Calculated properties

harmonic transition-state theory on r2SCAN+rVV10//rev-vdW-DF2 predicts that the reaction Al(N(CH3)2)3* → Al(N(CH3)2)2* + N(CH3)2* on Al-terminated RuAl(100) precovered with 1.9 (EtCp) per nm² (1.61 nm² cell) (remark: the same calculation in rev-vdW-DF2 missed its lab check on clean surfaces' barriers; the layer has a lower arrangement that the search missed; the layer rearranges into a higher form than its reference, and a lower one may exist; the search may have missed a lower arrangement of the layer; may be too fast, as any rise to the separated fragments isn't counted) has a log10 γ (reaction probability per gas-phase collision with the surface, no blocking by the layer, 300 °C) of 0.0. harmonic transition-state theory on optB88-vdW//rev-vdW-DF2 predicts that WOCl4* dissociation to WOCl3* + Cl* over Cl-precovered (6.4 nm⁻²), Si-terminated tetragonal WSi2(112) (1.24 nm² cell) (remark: the same calculation in rev-vdW-DF2 missed its lab check on clean surfaces' barriers; the layer has a lower arrangement that the search missed; the surface itself rearranges; may include a further rebuilding of the surface; any barrier to entering the layer is left out; only an estimate, as no saddle converged; may be too fast, as any rise to the separated fragments isn't counted) has a log10 γ (reaction probability per gas-phase collision with the surface, no blocking by the layer, 300 °C) of -4.5. harmonic transition-state theory on r2SCAN+rVV10//rev-vdW-DF2 gives the reaction Mo(CH2CHCH2)Cp(CO)2* → MoCp(CO)2* + CH2CHCH2* on Mo(321) precovered with 1.8 CH2CHCH2 per nm² (1.67 nm² cell) (remark: the same calculation in rev-vdW-DF2 missed its lab check on clean surfaces' barriers; the barrier may be far too high, as the path may not begin at the reactant's lowest pose; the layer rearranges into a higher form than its reference, and a lower one may exist; the search may have missed a lower arrangement of the layer; the saddle is mainly another motion than the bond's breaking; may be too fast, as any rise to the separated fragments isn't counted) a log10 γ (reaction probability per gas-phase collision with the surface, no blocking by the layer, 300 °C) of 0.0. harmonic transition-state theory on r2SCAN+rVV10//rev-vdW-DF2 predicts that the reaction Ni(tmeda)Cl2* → NiCl2* + tmeda* on Al/Ni-terminated NiAl(110) precovered with 5.5 C2H5 per nm² (1.64 nm² cell, tmeda: tetramethylethylenediamine) (remark: the same calculation in rev-vdW-DF2 missed its lab check on clean surfaces' barriers; the layer has a lower arrangement that the search missed; the search may have missed a lower arrangement of the layer; any barrier to entering the layer is left out; DFT didn't follow the whole path; may be too fast, as any rise to the separated fragments isn't counted; may be bound too weakly, as this method favours another spin) has a log10 γ (reaction probability per gas-phase collision with the surface, no blocking by the layer, 300 °C) of -4.1. harmonic transition-state theory on optB88-vdW//rev-vdW-DF2 gives the reaction Ir(EtCp)(chd)* → Ir(cyclo[CH2CHCHCHCHCH])(EtCp)* + H* on Ir(111) precovered with 5.6 NH per nm² (1.61 nm² cell, chd: 1,3-cyclohexadiene) (remark: the same calculation in rev-vdW-DF2 missed its lab check on clean surfaces' barriers; counts from the reactant's rearranged layer; the search may have missed a lower arrangement of the layer; any barrier to entering the layer is left out; may be too fast, as any rise to the separated fragments isn't counted) a log10 γ (reaction probability per gas-phase collision with the surface, no blocking by the layer, 300 °C) of -5.4. harmonic transition-state theory on rev-vdW-DF2 predicts that the reaction NbBr5* → NbBr4* + Br* on Si-terminated NbSi2(10-12) precovered with 16.9 Nb per nm² (1.53 nm² cell) (remark: this method missed its lab check on clean surfaces' barriers; the surface itself rearranges; counts from the reactant's rearranged layer; the layer is metastable; only an estimate, as no saddle converged; may be too fast, as any rise to the separated fragments isn't counted) has a reactive sticking coefficient at 300 °C (log10) of 0.0. harmonic transition-state theory on r2SCAN+rVV10//rev-vdW-DF2 predicts that the reaction Rh(Me-amd)(CO)2* → Rh(Me-amd)(CO)* + CO* on Rh(111) precovered with 7.6 CO per nm² (1.57 nm² cell, Me-amd: N,N'-dimethylacetamidinate) (remark: the same calculation in rev-vdW-DF2 missed its lab check on clean surfaces' barriers; any barrier to entering the layer is left out; the slab's lower magnetic state isn't used; may be too fast, as any rise to the separated fragments isn't counted) has a log10 γ (reaction probability per gas-phase collision with the surface, no blocking by the layer, 300 °C) of 0.0. harmonic transition-state theory on r2SCAN+rVV10//rev-vdW-DF2 predicts that the reaction Cu(hfac)2* → Cu(hfac)* + hfac* on Al-terminated θ-CuAl2(001) precovered with 1.6 CH3CH(CH2)CH3 per nm² (1.83 nm² cell, hfac: hexafluoroacetylacetonate) (remark: the same calculation in rev-vdW-DF2 missed its lab check on clean surfaces' barriers; the layer has a lower arrangement that the search missed; the saddle has no imaginary mode on a rigid slab; the surface itself rearranges; may be too fast, as any rise to the separated fragments isn't counted) has a log10 γ (reaction probability per gas-phase collision with the surface, no blocking by the layer, 300 °C) of 0.0. harmonic transition-state theory on optB88-vdW//rev-vdW-DF2 gives SiH3CH3* dissociation into SiH2CH3* and H* on the Si-terminated (112) surface of tetragonal MoSi2 with 6.5 preadsorbed Br atoms per nm² (1.24 nm² cell) (remark: the same calculation in rev-vdW-DF2 missed its lab check on clean surfaces' barriers; the layer has a lower arrangement that the search missed; the surface itself rearranges; the layer rearranges into a higher form than its reference, and a lower one may exist) a log10 γ (reaction probability per gas-phase collision with the surface, no blocking by the layer, 300 °C) of -12.1. harmonic transition-state theory on rev-vdW-DF2 predicts that the reaction CH3CH(CH3)OH* → CH3CH(CH3)O* + H* on Ru(0001) precovered with 5.9 CH3 per nm² (1.02 nm² cell) (remark: this method missed its lab check on clean surfaces' barriers; any barrier to entering the layer is left out; may be too fast, as any rise to the separated fragments isn't counted) has a log10 γ (reaction probability per gas-phase collision with the surface, no blocking by the layer, 300 °C) of -2.4. harmonic transition-state theory on r2SCAN+rVV10//rev-vdW-DF2 gives Si2Cl6(ad) → SiCl2SiCl3(ad) + Cl(ad) on Co/Si-terminated CoSi(100) precovered with CO at 3.4 × 10¹⁴ cm⁻² (1.17 nm² cell) (remark: the same calculation in rev-vdW-DF2 missed its lab check on clean surfaces' barriers; any barrier to entering the layer is left out; the slab's lower magnetic state isn't used; may be too fast, as any rise to the separated fragments isn't counted) a log10 γ (reaction probability per gas-phase collision with the surface, no blocking by the layer, 300 °C) of 0.0. harmonic transition-state theory on RPBE//rev-vdW-DF2 gives the reaction SiH2Cl2* → SiH2Cl* + Cl* on Si-terminated MnP-type RhSi(011) (axes b < a < c) precovered with 4.4 CH2CHCH2 per nm² (1.58 nm² cell) (remark: the barrier may be too high, as the path starts above the reactants' lowest state; the layer rearranges into a higher form than its reference, and a lower one may exist) a log10 γ (reaction probability per gas-phase collision with the surface, no blocking by the layer, 300 °C) of -39.0. harmonic transition-state theory on r2SCAN+rVV10//rev-vdW-DF2 gives the reaction TaBr5* → TaBr4* + Br* on Si-terminated TaSi2(10-12) precovered with 13.8 H per nm² (1.53 nm² cell) (remark: the same calculation in rev-vdW-DF2 missed its lab check on clean surfaces' barriers; any barrier to entering the layer is left out; may be too fast, as any rise to the separated fragments isn't counted) a log10 γ (reaction probability per gas-phase collision with the surface, no blocking by the layer, 300 °C) of -1.5. harmonic transition-state theory on optB88-vdW//rev-vdW-DF2 gives the reaction MoO2Br2* → MoO2Br* + Br* on Si-terminated Mo3Si(110) precovered with 3.7 N(CH3)2 per nm² (1.35 nm² cell) (remark: the same calculation in rev-vdW-DF2 missed its lab check on clean surfaces' barriers; the barrier may be too high, as the path starts above the reactants' lowest state; the layer rearranges into a higher form than its reference, and a lower one may exist; the search may have missed a lower arrangement of the layer; may be too fast, as any rise to the separated fragments isn't counted) a log10 γ (reaction probability per gas-phase collision with the surface, no blocking by the layer, 300 °C) of 0.0. harmonic transition-state theory on RPBE//rev-vdW-DF2 predicts that the reaction SiH3CH3* → CH3* + SiH3* on Si-terminated IrSi(011) (axes b < a < c) precovered with 2.5 CH2CHCH2 per nm² (1.57 nm² cell) has a log10 γ (reaction probability per gas-phase collision with the surface, no blocking by the layer, 300 °C) of -28.8. harmonic transition-state theory on rev-vdW-DF2 gives the reaction Ni(CH2CHCH2)(Cp)* → Ni(CH2CHCH2)* + (Cp)* on Ni/Si-terminated NiSi(111) precovered with 2.6 N(CH3)2 per nm² (1.16 nm² cell) (remark: this method missed its lab check on clean surfaces' barriers; the barrier may be too high, as the path starts above the reactants' lowest state; the layer rearranges into a higher form than its reference, and a lower one may exist; any barrier to entering the layer is left out; may be too fast, as any rise to the separated fragments isn't counted) a log10 γ (reaction probability per gas-phase collision with the surface, no blocking by the layer, 300 °C) of -1.4. harmonic transition-state theory on rev-vdW-DF2 gives Al(CH3)3(a) → Al(CH3)2(a) + CH3(a) on Al-terminated Al3Ta(110) with 8.6 adsorbed CH3O per nm² (1.4 nm² cell) (remark: this method missed its lab check on clean surfaces' barriers; the layer has a lower arrangement that the search missed; the saddle has no imaginary mode on a rigid slab; the surface itself rearranges; the layer rearranges into a higher form than its reference, and a lower one may exist; getting through the layer probably has a higher barrier) a log10 γ (reaction probability per gas-phase collision with the surface, no blocking by the layer, 300 °C) of -23.8. harmonic transition-state theory on optB88-vdW//rev-vdW-DF2 gives Al(CH3)2Cl* → Al(CH3)Cl* + CH3* on Al/Sc-terminated Al3Sc(111) with 10.3 Sc/nm² preadsorbed (1.16 nm² cell) (remark: the same calculation in rev-vdW-DF2 missed its lab check on clean surfaces' barriers; the barrier may be too high, as the path starts above the reactants' lowest state; may be too fast, as any rise to the separated fragments isn't counted) a reactive sticking coefficient at 300 °C (log10) of 0.0. harmonic transition-state theory on RPBE//rev-vdW-DF2 gives the reaction SiH3CH3* → CH3* + SiH3* on Si-terminated CoSi2(111) precovered with 5.4 CH3 per nm² (1.12 nm² cell) (remark: the surface itself rearranges) a log10 γ (reaction probability per gas-phase collision with the surface, no blocking by the layer, 300 °C) of -25.2. harmonic transition-state theory on r2SCAN+rVV10//rev-vdW-DF2 predicts that the reaction AlH3(N(CH3)3)* → AlH2(N(CH3)3)* + H* on Al/Ir-terminated IrAl(110) precovered with 6.8 Cl per nm² (1.02 nm² cell) (remark: the same calculation in rev-vdW-DF2 missed its lab check on clean surfaces' barriers; the saddle has no imaginary mode on a rigid slab; any barrier to entering the layer is left out; may be too fast, as any rise to the separated fragments isn't counted) has a log10 γ (reaction probability per gas-phase collision with the surface, no blocking by the layer, 300 °C) of 0.0. harmonic transition-state theory on rev-vdW-DF2 predicts that the reaction CH4* → CH3* + H* on Si-terminated C54-TiSi2(111) precovered with 10.3 CH3 per nm² (1.36 nm² cell) (remark: this method missed its lab check on clean surfaces' barriers; the layer has a lower arrangement that the search missed; the barrier may be too high, as the path starts above the reactants' lowest state; the surface itself rearranges; counts from the reactant's rearranged layer; the top may be too high, as its layer is in a higher form than the reactant's; may include a further rebuilding of the surface) has a log10 γ (reaction probability per gas-phase collision with the surface, no blocking by the layer, 300 °C) of -29.5.